Simulation summary

With r2SCAN meta-GGA, we obtain for an In atom (bonded to 6 O; to 5 O without the defect; 2.79 Å from the defect) at interstitial H (charge +1; as a hydroxyl; nearest metals Zn at 2.4 Å, In at 2.8 Å, In at 2.8 Å, In at 2.9 Å and In at 3.2 Å) in amorphous In-Zn oxide (In:Zn = 2:1) (remark: not checked against measurements; a learned potential made the glass; without the cell's charged background, about 0.2 eV higher per unit of positive charge; with the core hole its sign may differ) an In 1s binding energy shift in the initial-state approximation, relative to the In mean in the pristine film of 0.24 eV and a defect-induced initial-state shift in the In 1s binding energy of the same atom of 0.09 eV.

Calculations on an In atom (bonded to 5 O; 3.41 Å from the defect) at an O vacancy (charge +2; the missing O was bonded to 3 In; nearest metals In at 2.2 Å, In at 2.4 Å, In at 2.7 Å, Zn at 2.9 Å and In at 3.4 Å) in amorphous In-Zn-O with In:Zn = 5:1 with r2SCAN meta-GGA (remark: not checked against measurements; a learned potential made the glass; without the cell's charged background, about 0.2 eV higher per unit of positive charge; with the core hole its sign may differ) yield an In 1s binding energy shift in the initial-state approximation, relative to the In mean in the pristine film of 0.33 eV and a defect-induced initial-state shift in the In 1s binding energy of the same atom of 0.06 eV.

With r2SCAN meta-GGA, we obtain for an In atom (bonded to 5 O; 3.43 Å from the defect) at an O vacancy (charge 0; the missing O was bonded to 1 In and 2 Ga; nearest metals Ga at 1.5 Å, In at 1.6 Å, Ga at 2.6 Å, Ga at 3.3 Å and In at 3.4 Å) in amorphous In-Ga oxide (In:Ga = 1:1) (remark: not checked against measurements; a learned potential made the glass; with the core hole its sign may differ) an In 1s binding energy shift in the initial-state approximation, relative to the In mean in the pristine film of -0.08 eV and a defect-induced initial-state shift in the In 1s binding energy of the same atom of -0.01 eV.

With r2SCAN meta-GGA, we obtain for an In atom (bonded to 6 O; 3.97 Å from the defect) at interstitial H (charge -1; as H on metal; nearest metals In at 1.8 Å, Zn at 2.6 Å, In at 3.1 Å, Zn at 3.1 Å and Zn at 3.1 Å) in amorphous In-Zn-O with In:Zn = 1:1 (remark: not checked against measurements; a learned potential made the glass; usually not the lowest form at this charge; without the cell's charged background, about 0.2 eV higher per unit of positive charge; with the core hole its sign may differ) an In 1s binding energy shift in the initial-state approximation, relative to the In mean in the pristine film of -0.18 eV and a defect-induced initial-state shift in the In 1s binding energy of the same atom of 0.02 eV.

With r2SCAN meta-GGA, we obtain for an In atom (bonded to 6 O; to 5 O without the defect; 2.50 Å from the defect) at interstitial H (charge +1; as a hydroxyl; nearest metals In at 2.5 Å, In at 2.6 Å, In at 2.6 Å, In at 2.7 Å and Ga at 2.8 Å) in a-In–Ga–Zn–O with cation ratio In:Ga:Zn = 4:1:1 (remark: not checked against measurements; a learned potential made the glass; without the cell's charged background, about 0.2 eV higher per unit of positive charge; with the core hole its sign may differ) an In 1s binding energy shift in the initial-state approximation, relative to the In mean in the pristine film of 0.06 eV and a defect-induced initial-state shift in the In 1s binding energy of the same atom of 0.16 eV.

With r2SCAN meta-GGA, we obtain for an In atom (bonded to 4 O; to 5 O without the defect; 2.31 Å from the defect) at an O vacancy with one H 2.6 Å away (charge -1; as H on metal; the missing O was bonded to 4 In; the metals nearest to the vacant site are In at 1.8 Å, In at 2.1 Å, In at 2.3 Å, In at 3.0 Å and In at 3.9 Å) in amorphous In2O3 (remark: not checked against measurements; a learned potential made the glass; it may ionize in a larger cell; metals trap two of the electrons, and in HSE06 such forms are almost never as stable as charge +1; without the cell's charged background, about 0.2 eV higher per unit of positive charge; with the core hole its sign may differ) an In 1s binding energy shift in the initial-state approximation, relative to the In mean in the pristine film of 0.24 eV and a defect-induced initial-state shift in the In 1s binding energy of the same atom of 0.37 eV.

Calculations on an In atom (bonded to 6 O; 3.38 Å from the defect) at an O vacancy holding one H (charge +1; as H on metal; the missing O was bonded to 2 In and 1 Ga; nearest metals Ga at 1.9 Å, In at 2.1 Å, In at 2.2 Å, In at 3.4 Å and In at 3.6 Å) in amorphous In-Ga-O with In:Ga = 2:1 with r2SCAN meta-GGA (remark: not checked against measurements; a learned potential made the glass; without the cell's charged background, about 0.2 eV higher per unit of positive charge; with the core hole its sign may differ) yield an In 1s binding energy shift in the initial-state approximation, relative to the In mean in the pristine film of -0.23 eV and a defect-induced initial-state shift in the In 1s binding energy of the same atom of -0.03 eV.

With r2SCAN meta-GGA, we obtain for an In atom (bonded to 5 O; 3.64 Å from the defect) at interstitial H (charge -1; as H on metal; nearest metals In at 1.8 Å, Ga at 2.5 Å, Zn at 2.7 Å, In at 3.0 Å and Ga at 3.1 Å) in amorphous In-Ga-Zn oxide (In:Ga:Zn = 3:2:1) (remark: not checked against measurements; a learned potential made the glass; usually not the lowest form at this charge; without the cell's charged background, about 0.2 eV higher per unit of positive charge; with the core hole its sign may differ) an In 1s binding energy shift in the initial-state approximation, relative to the In mean in the pristine film of 0.40 eV and a defect-induced initial-state shift in the In 1s binding energy of the same atom of -0.12 eV.

Calculations on an In atom (with a share of the trapped electrons; neighbours O at 2.08, 2.14, 2.23 and 2.28 Å; nearest metal In at 2.76 Å; 2.11 Å from the defect) at an O vacancy with one H 3.6 Å away (charge -1; as H on metal; the missing O was bonded to 2 In and 1 Zn; the metals nearest to the vacant site are In at 1.6 Å, In at 2.1 Å, In at 2.2 Å, Zn at 2.6 Å and Zn at 3.1 Å) in a-In–Ga–Zn–O with cation ratio In:Ga:Zn = 3:1:1 with r2SCAN meta-GGA (remark: not checked against measurements; a learned potential made the glass; it may ionize in a larger cell; metals trap two of the electrons, and in HSE06 such forms are almost never as stable as charge +1; without the cell's charged background, about 0.2 eV higher per unit of positive charge; with the core hole its sign may differ) yield an In 1s binding energy shift in the initial-state approximation, relative to the In mean in the pristine film of 0.22 eV and a defect-induced initial-state shift in the In 1s binding energy of the same atom of 0.11 eV.